Calculated properties

compound & space group & system & method & remark & result \\
\hline
GaAl3N4 & P-43m & Mg on Ga's site & r2SCAN with HSE06 band edges & further charges may be stable & luminescence band width at room temperature for capture of an electron by the defect with charge 0 0.54 eV \\
full-Heusler Ni$_2$MnSb(100) slab & - & outermost layer half a plane of MnSb, subsurface 2 Ni & DFT-r2SCAN & - & magnetization integrated within the sphere around each topmost Mn atom 4.04 μB \\
La$_2$AgSn$_2$(001) slab & #12 & outermost layer La, subsurface Sn & DFT-r2SCAN & - & surface energy 0.84 J/m² \\
AgBiF$_4$(100) slab & #123 & outermost layer half a plane of AgF$_2$, subsurface BiF$_2$ & DFT-r2SCAN & - & E$_{SS}$ − E$_V$ (filled surface states) 0.27 eV; half the trace of the surface stress tensor (tensile positive) 0.5 N/m \\
HfS3 & P21/m & As on S's site, site 2e at 0.03 0.25 0.83 & DD-RSH-CAM & - & charge-state transition level (0/−1) referenced to the VBM 1.45 eV; charge-state transition level (0/−1) under the CBM 0.80 eV \\
Sm(SeO$_3$)Cl & #62 & Mg replacing Sm, in equilibrium with the phases into which the crystal would decompose & r2SCAN with HSE06 band edges & further charges may be stable & E$_f$(q = 0, E$_F$ = E$_{VBM}$) 2.25 eV; E$_f$(q = -1, E$_F$ = E$_{VBM}$) 3.73 eV \\
SnGe$_2$O$_6$(11$\bar{1}$) slab & #15 & outermost layer O, subsurface Ge & DFT-r2SCAN & - & outward relaxation of surface O atoms relative to the slab center -0.07 Å \\
beta-CuGaO$_2$(100) slab & - & outermost layer O, subsurface Ga, O and Cu, from the bulk band edges & DFT-r2SCAN & - & EA 4.52 eV \\
Ba$_2$MgB$_6$O$_{12}$(01$\bar{1}$5) slab & #148 & outermost layer 2 O, subsurface O & DFT-r2SCAN & - & E$_{SS}$ − E$_V$ (filled surface states) 0.93 eV; onset of empty surface states below the bulk CB edge 0.44 eV; half the trace of the surface stress tensor (tensile positive) 0.5 N/m \\
Zn$_4$SeS$_3$ & #215 & S self-interstitial & r2SCAN with HSE06 band edges & - & number of singly occupied orbitals in the +1 charge state 1; number of singly occupied orbitals in the 0 charge state 0.00; number of singly occupied orbitals in the -2 charge state 0.00 \\
Y$_2$PdAl$_8$(113) slab & #123 & outermost layer 2 Al, subsurface YAl & DFT-r2SCAN & - & surface energy 1.27 J/m² \\
BaCN$_2$ & #167 & Ba monovacancy & r2SCAN with HSE06 band edges & further charges may be stable; By its imaginary polar vibration the perfect crystal would distort at 0 K, and these numbers are for the undistorted form & zero-phonon line energy E$_{ZPL}$ for capture of an electron by the defect with charge -1 1.74 eV; lattice relaxation energy for electron capture by the -1 charge state 0.83 eV; mean phonon energy of the q → q − 1 electron-capture transition with q = -1 48 meV; lower limit on the Huang–Rhys factor for electron capture by a center of charge -1 17.2; classical barrier for nonradiative electron capture in the -1 charge state 0.25 eV; luminescence band maximum for radiative capture of an electron by the defect with charge -1 0.91 eV \\
Ca$_3$Si$_9$B$_{36}$C & #160 & B_Si–Si_B double antisite, charge: 0 & DFT-r2SCAN & - & energy cost of swapping two nearby atoms 1.43 eV \\
wurtzite AlN & - & Al monovacancy next to Zr replacing Al & DFT-HSE06 & - & net spin moment at charge 0 2 μB; net spin moment at charge -1 1 μB; net spin moment at charge -2 0 μB \\
4H-SiC & - & Si-on-C antisite, site 2a at 0 0 0.19 & r2SCAN with HSE06 band edges & - & luminescence band width at room temperature for capture of an electron by the defect with charge +1 0.37 eV \\
KH$_2$PO$_4$(010) slab & #43 & outermost layer H, subsurface O and O, from the bulk band edges & DFT-HSE06 & - & ionisation energy 7.77 eV \\